Formula & Space group & System & Method & Remark & Result \\
\hline
4H-SiC & - & Si-site vanadium, 4H polytype, charge -1, spin 1, on the quasi-cubic site of Si, about C3v symmetry, nucleus: C with 3 Si at 1.85 Å and 1 V at 2.06 Å, 2.06 Å from the atom with the most spin & r²SCAN on HSE06 geometries & - & atomic spin population (Voronoi partitioning) 0.006 electrons \\
RhSi & Pnma, orthorhombic & Si-site Ge (GeSi), rich limits from the elemental reference phases or the onset of spontaneous vacancy formation, neglecting secondary compound phases & PBEsol on r²SCAN geometries & not checked against measurements & heat of solution of bulk germanium at the Rh-rich limit -1.10 eV; heat of solution of bulk germanium at the Si-rich limit 0.67 eV \\
GaAs & F-43m, cubic & Ti_Ga at the Ga core of the 90° Shockley partial dislocation, Burgers vector 1/6⟨112⟩, line along ⟨110⟩, glide plane (111), core structure: glide set, with the double-period reconstruction, one defect per 16.0 Å of line & r²SCAN & - & Ti nearest-neighbour distance at the dislocation core (q = 0) 2.50 Å; Loewdin partial charge of the titanium atom at the dislocation core, for overall defect charge 0 0.93 e; Hirshfeld magnetic moment of Ti at the dislocation core in charge state 0 0.96 μB; distance r from the core center, most stable site, charge state 0 2.7 Å; excess Voronoi cell volume in the defect-free core at its preferred segregation site (charge state 0) 6.9 % \\
clean Cu2O(111) & - & reaction Cu* + HCl(g) + 2 PMe3(g) → Cu vacancy holding 1 H + CuCl(PMe3)2(g) at a top Cu atom (originally bonded to 1 O), in-plane supercell area: 1.24 nm2 & RPBE//r²SCAN+rVV10 & not checked against measurements; its electronic state is in doubt & overall reaction energy per atom removed -1.78 eV \\
β-Si3N4(10-10) after adsorption of 1.5 hydrogen atoms per nm² on the clean surface & - & in-plane supercell area: 1.32 nm2 & HSE06//r²SCAN+rVV10 & - & E_VBM − E_vac for the upper half of the slab -5.64 eV; local LUMO energy in the slab's upper half (vacuum level as zero) -2.67 eV \\
wurtzite AlN & P6_3mc, hexagonal & Al-site Hg (HgAl), charge 0, spin 1/2, about C3v symmetry, nucleus: N with 3 Al at 1.89 Å and 1 Hg at 2.27 Å, with the most spin & HSE06 & - & atomic p spin population ρp (PAW sphere) 0.366 electrons \\
aqueous conversion of [Bi(H3SiO4)2(H2O)3]⁺ (roughly square pyramidal, singlet, ligand bound by 2 O, protonated at O ×6) to [Bi(H3SiO4)2(H2O)2]⁺ (seesaw, singlet, ligand bound by 2 O, protonated at O ×6) & - & balanced by liquid water; ligand, in any protonation state: silicate & ωB97M-V/SMD//B3LYP-D4 with no outer waters & not checked against measurements & standard free energy change ΔG° at 25 °C 15.4 kJ/mol \\
bixbyite In2O3 & Ia-3 & N on O's site, net spin 1 μB at charge 0 and 0 μB at charge -1 & r²SCAN & the host also self-traps holes; such barriers missed their lab check, and real ones can be far lower & Marcus barrier for hole capture in charge state -1 0.06 eV \\
BN & F-43m, cubic & antisite N on the B sublattice (NB), charge +1, spin 1/2, about C3v symmetry, nucleus: N with 3 B at 1.51 Å, with the most spin & HSE06 & - & atomic p spin population ρp (PAW sphere) 0.416 electrons \\
In-Ga-O in the amorphous phase (In:Ga at. ratio 1:2) & - & O atom (bonded to 2 In and 1 Ga; 3.49 Å from the defect) at an O vacancy holding two H (charge 0; as two H on metals; the missing O was bonded to 2 Ga; nearest metals Ga at 1.7 Å, Ga at 1.9 Å, Ga at 2.6 Å, In at 3.4 Å and In at 3.5 Å) & r²SCAN & such values missed their lab check; a learned potential made the glass; includes a lasting rearrangement of the glass & ¹⁷O QCC (C_Q) 3.74 MHz; electric field gradient asymmetry parameter 0.26 \\
gas-phase dissociative electron attachment e⁻ + WCl5(py) → WCl4(py)⁻ + Cl & - & py: pyridine & ωB97M-V//ωB97X-D3(BJ) & not checked against measurements & thermochemical reaction threshold ΔE(0 K) 0.56 eV \\
In-Zn-O in the amorphous phase (In:Zn at. ratio 1:1) & - & O atom (bonded to 2 In and 1 Zn at 1.92 to 2.11 Å), pristine, quenched model 5 & LAK on r²SCAN geometries & such values missed their lab check; a learned potential made the glass & ¹⁷O QCC (C_Q) 3.04 MHz \\